Calculated properties

r²SCAN predicts that Sr$_{2}$CoRhO$_{5}$ (space group Cmc2$_{1}$, orthorhombic) has an average spin moment per Co atom including induced moments of 3.83 Bohr magnetons.

r²SCAN gives Ca$_{2}$Ir$_{2}$AlSn$_{3}$ (space group Cm, monoclinic) a σ$_{abs}$/V for a small spherical nanoparticle in water at λ = 400–700 nm of 18 μm²/μm³ and a σ$_{abs}$/V for a small spherical nanoparticle in water at λ = 700–1350 nm of 7.1 μm²/μm³.

r²SCAN gives MgZr$_{3}$N (space group Pmmm, orthorhombic) an interband contribution to ε$_{2}$ at 0.5 eV of 32, an interband contribution to ε$_{2}$ at 0.75 eV of 31, an interband contribution to ε$_{2}$ at 1 eV of 26, an interband contribution to ε$_{2}$ at 1.25 eV of 29, an interband contribution to ε$_{2}$ at 1.5 eV of 29 and an interband contribution to ε$_{2}$ at 2 eV of 22.

r²SCAN+rVV10 predicts that C$_{4}$H$_{2}$O$_{4}$N$_{2}$ (space group P2$_{1}$/c, monoclinic) has an E_above_hull of 145 meV/atom, an E$_{coh}$ per atom of 5.38 eV/atom and a crystal density of 2.08 g/cm³.